Computed values

SnGa(10-10) surface in P63/mmc, hexagonal, 7.6 Å thick film | LDA | electronic density of states near the Fermi level (within about 0.2 eV) 0.557 states/eV per atom
RuCuAl2 in Cmme, (110) surface, 8.6 Å film | r²SCAN | electronic density of states near the Fermi level (within about 0.2 eV) 0.477 states/eV per atom
NbTiO4(100) surface in Cmmm, orthorhombic, 9.9 Å thick film | GGA-PBE | electronic density of states near the Fermi level (within about 0.2 eV) 0.452 states/eV per atom
Fe2Si(10-10) surface in P-3m1, trigonal, 13.5 Å thick film | GGA-PBEsol | electronic density of states near the Fermi level (within about 0.2 eV) 0.723 states/eV per atom | spin polarization ratio near the Fermi energy 9.02 % | maximum site-projected spin moment 2.500 μB
NiAs-type CrTe(10-10) surface, 14.3 Å thick film | GGA-PBE | electronic density of states near the Fermi level (within about 0.2 eV) 0.497 states/eV per atom | spin polarization ratio near the Fermi energy 50.09 % | maximum site-projected spin moment 3.460 μB
hexagonal close-packed Al(10-10) surface, 9.8 Å thick film | GGA-PBE | electronic density of states near the Fermi level (within about 0.2 eV) 0.454 states/eV per atom
C40 VSi2 in P6422, (0001) surface, 6.4 Å film | GGA-PBE | electronic density of states near the Fermi level (within about 0.2 eV) 0.664 states/eV per atom | spin polarization ratio near the Fermi energy -2.29 % | maximum site-projected spin moment 1.061 μB
Ni2Pd4Si3(010) surface in Amm2, orthorhombic, 5.3 Å thick film | GGA-PBEsol | electronic density of states near the Fermi level (within about 0.2 eV) 0.360 states/eV per atom
TiSnS4 in C2/m, sheet, 3 layers | PBE+D3(BJ) (remark: doubtful) | electronic density of states near the Fermi level (within about 0.2 eV) 0.157 states/eV per atom
CoFe in P21/m | AM05 | electronic density of states near the Fermi level (within about 0.2 eV) 0.934 states/eV per atom | average Fermi velocity 3.167 10⁵ m/s | spin polarization ratio near the Fermi energy -64.66 % | maximum site-projected spin moment 2.549 μB [experimental value: CoFe (CuZn type, Pm-3m): ordered moment = 3 μB (for Fe, ordered state)]
AlCo(010) surface in C2/m, monoclinic, 5.8 Å thick film | GGA-PBE | electronic density of states near the Fermi level (within about 0.2 eV) 1.002 states/eV per atom | spin polarization ratio near the Fermi energy -50.78 % | maximum site-projected spin moment 1.243 μB
rock-salt HfC in Fm-3m, (001) surface, 9.3 Å film | GGA-PBE | electronic density of states near the Fermi level (within about 0.2 eV) 0.150 states/eV per atom
AlPt3(101) surface in I4/mcm, tetragonal, 6.7 Å thick film | GGA-PBEsol | electronic density of states near the Fermi level (within about 0.2 eV) 0.869 states/eV per atom
B2 AlNi in Pm-3m, (110) surface, 10.2 Å film | r²SCAN | electronic density of states near the Fermi level (within about 0.2 eV) 0.473 states/eV per atom
Au(100) surface in I4/mmm, tetragonal, 8.5 Å thick film | GGA-PBE | electronic density of states near the Fermi level (within about 0.2 eV) 0.303 states/eV per atom
MoNb3S8 in Cm, monoclinic, two-dimensional crystal, 2 layers thick | PBE+D3(BJ) | electronic density of states near the Fermi level (within about 0.2 eV) 0.506 states/eV per atom